{"compound": "Sc2MnCuSi4", "space_group": "Amm2", "system": "-2.4% biaxial strain in the (001) plane", "method": "r2SCAN meta-GGA", "density of states within about 0.2 eV of the Fermi energy [states/eV per atom]": 0.503, "energy difference ΔE with respect to the unstrained lattice [meV per atom]": 18.75, "mean in-plane normal stress in the tension-positive convention [GPa]": -8.717}
{"compound": "orthorhombic Pt3TcO6", "space_group": "#65", "method": "GGA-PBEsol", "remark": "without LO-TO splitting", "ω_max(Γ) [1/cm]": 672}
{"compound": "VCoGe", "space_group": "P4/nmm", "method": "PET-OMat-S (machine-learned potential)", "energy relative to the ordered F-43m structure [meV per atom]": 313.8}
{"compound": "Sr2RhH5", "space_group": "I4mm", "method": "r2SCAN meta-GGA", "heat of formation [eV/atom]": -0.67}
{"compound": "Ru9Ir", "space_group": "P-6m2", "method": "PET-OMat-S (machine-learned potential)", "lowest Γ-point phonon frequency excluding acoustic modes (imaginary reported as negative) [1/cm]": 51.81}
{"compound": "rhombohedral Cr3Ti2Hf2N7", "space_group": "#160", "system": "at 6 GPa", "method": "GGA-PBEsol", "relative volume change [%]": -2.035}
{"compound": "BeZnSi2As4", "space_group": "C2", "method": "mBEEF", "remark": "doubtful: it includes the strain energy of another functional's geometry", "heat of formation [eV/atom]": -0.28}
{"compound": "orthorhombic strontium indate", "space_group": "#40", "system": "+1.5% biaxial strain in the (001) plane, other dimensions held", "method": "HSEsol", "calculated minimum vertical band gap [eV]": 2.720, "measured": "unstrained SrIn2O4 (tunnel structure, Pnma): band gap 3.6 eV"}